crystal  system  method  remark  result
gas-phase reaction HfCl3(Me-amd) → HfCl3 + Me-amd  Me-amd: N,N'-dimethylacetamidinato  a collision-limit estimate on PBE0-D3(BJ)  not checked against measurements  log10 of an upper bound on the high-pressure rate constant in s⁻¹ at 200 °C -33.9; log10 of an upper bound on the high-pressure rate constant in s⁻¹ at 300 °C -24.7; log10 of an upper bound on the high-pressure rate constant in s⁻¹ at 400 °C -18.2
gas-phase reaction Ti(tBu)(OMe)3 → Ti(OMe)3 + tBu  -  a collision-limit estimate on ωB97M(2)//PBE0-D3(BJ)  not checked against measurements  log10 of an upper bound on the high-pressure rate constant in s⁻¹ at 200 °C -1.3; log10 of an upper bound on the high-pressure rate constant in s⁻¹ at 300 °C 2.8; log10 of an upper bound on the high-pressure rate constant in s⁻¹ at 400 °C 5.6
gas-phase reaction CoCp(CO)(NMe3) → CoCp(CO) + NMe3  -  a collision-limit estimate on PBE0-D3(BJ)  not checked against measurements; a ground state's spin is unsure; at the collision or kT/h limit  log10 of an upper bound on the high-pressure rate constant in s⁻¹ at 400 °C 13.1
gas-phase reaction AlMe2(SH) → AlMe2 + SH  -  a collision-limit estimate on ωB97M-V//PBE0-D3(BJ)  not checked against measurements  log10 of an upper bound on the high-pressure rate constant in s⁻¹ at 200 °C -28.8; log10 of an upper bound on the high-pressure rate constant in s⁻¹ at 300 °C -20.7; log10 of an upper bound on the high-pressure rate constant in s⁻¹ at 400 °C -15.1
the gas-phase reaction Bi(NHtBu)3 → Bi(NHtBu)2 + NHtBu  -  a collision-limit estimate on ωB97M(2)//PBE0-D3(BJ)  not checked against measurements  log10 of an upper bound on the high-pressure rate constant in s⁻¹ at 200 °C -4.5; log10 of an upper bound on the high-pressure rate constant in s⁻¹ at 300 °C 0.0; log10 of an upper bound on the high-pressure rate constant in s⁻¹ at 400 °C 3.1
gas-phase reaction MgF → Mg + F  -  a collision-limit estimate on PBE0-D3(BJ)  not checked against measurements  log10 of an upper bound on the high-pressure rate constant in s⁻¹ at 200 °C -32.8; log10 of an upper bound on the high-pressure rate constant in s⁻¹ at 300 °C -24.5; log10 of an upper bound on the high-pressure rate constant in s⁻¹ at 400 °C -18.7
gas-phase reaction ScCl2(OSiMe3) → ScCl2 + OSiMe3  -  a collision-limit estimate on PBE0-D3(BJ)  not checked against measurements  log10 of an upper bound on the high-pressure rate constant in s⁻¹ at 200 °C -41.2; log10 of an upper bound on the high-pressure rate constant in s⁻¹ at 300 °C -30.7; log10 of an upper bound on the high-pressure rate constant in s⁻¹ at 400 °C -23.3
the gas-phase reaction Ir(acac)(CO)2 → Ir(acac)(CO) + CO  acac: acetylacetonato  a collision-limit estimate on ωB97M-V//PBE0-D3(BJ)  not checked against measurements  log10 of an upper bound on the high-pressure rate constant in s⁻¹ at 200 °C -11.7; log10 of an upper bound on the high-pressure rate constant in s⁻¹ at 300 °C -6.4; log10 of an upper bound on the high-pressure rate constant in s⁻¹ at 400 °C -2.7
gas-phase reaction SnH2Br2 → SnHBr2 + H  -  a collision-limit estimate on CCSD(T)//PBE0-D3(BJ)  not checked against measurements  log10 of an upper bound on the high-pressure rate constant in s⁻¹ at 200 °C -16.0; log10 of an upper bound on the high-pressure rate constant in s⁻¹ at 300 °C -10.2; log10 of an upper bound on the high-pressure rate constant in s⁻¹ at 400 °C -6.2
gas-phase reaction Hf(NMe2)3(OEt) → Hf(NMe2)2(OEt) + NMe2  -  a collision-limit estimate on ωB97M-V//PBE0-D3(BJ)  not checked against measurements  log10 of an upper bound on the high-pressure rate constant in s⁻¹ at 200 °C -23.6; log10 of an upper bound on the high-pressure rate constant in s⁻¹ at 300 °C -16.1; log10 of an upper bound on the high-pressure rate constant in s⁻¹ at 400 °C -10.8
the gas-phase reaction ZrCp2Et2 → ZrCp2Et + Et  -  a collision-limit estimate on CCSD(T)//PBE0-D3(BJ)  not checked against measurements  log10 of an upper bound on the high-pressure rate constant in s⁻¹ at 200 °C -4.7; log10 of an upper bound on the high-pressure rate constant in s⁻¹ at 300 °C -0.3; log10 of an upper bound on the high-pressure rate constant in s⁻¹ at 400 °C 2.7
gas-phase reaction BBr3(OMe2) → BBr3 + Me2O  -  a collision-limit estimate on ωB97M(2)//PBE0-D3(BJ)  not checked against measurements  log10 of an upper bound on the high-pressure rate constant in s⁻¹ at 200 °C 11.6; log10 of an upper bound on the high-pressure rate constant in s⁻¹ at 300 °C 12.7
gas-phase reaction Hf(OMe)3(OiPr) → Hf(OMe)3 + OiPr  -  a collision-limit estimate on PBE0-D3(BJ)  not checked against measurements  log10 of an upper bound on the high-pressure rate constant in s⁻¹ at 200 °C -31.3; log10 of an upper bound on the high-pressure rate constant in s⁻¹ at 300 °C -22.1; log10 of an upper bound on the high-pressure rate constant in s⁻¹ at 400 °C -15.6
the gas-phase reaction Cu(acac)(OH2) → Cu(acac) + H2O  acac: acetylacetonato  a collision-limit estimate on r²SCAN-D4//PBE0-D3(BJ)  not checked against measurements  log10 of an upper bound on the high-pressure rate constant in s⁻¹ at 200 °C 8.2; log10 of an upper bound on the high-pressure rate constant in s⁻¹ at 300 °C 9.6; log10 of an upper bound on the high-pressure rate constant in s⁻¹ at 400 °C 10.6
gas-phase reaction Ga(NMe2)2(OH) → Ga(NMe2)(OH) + NMe2  -  a collision-limit estimate on ωB97M(2)//PBE0-D3(BJ)  not checked against measurements  log10 of an upper bound on the high-pressure rate constant in s⁻¹ at 200 °C -14.3; log10 of an upper bound on the high-pressure rate constant in s⁻¹ at 300 °C -8.4; log10 of an upper bound on the high-pressure rate constant in s⁻¹ at 400 °C -4.3
gas-phase reaction Rh(acac)(C4H6) → Rh(acac) + butadiene  C4H6: butadiene, acac: acetylacetonato  a collision-limit estimate on ωB97M-V//PBE0-D3(BJ)  not checked against measurements; unsure, as CCSD(T) disagrees; spin-contaminated; a ground state's spin is unsure  log10 of an upper bound on the high-pressure rate constant in s⁻¹ at 200 °C -11.4; log10 of an upper bound on the high-pressure rate constant in s⁻¹ at 300 °C -5.9; log10 of an upper bound on the high-pressure rate constant in s⁻¹ at 400 °C -2.1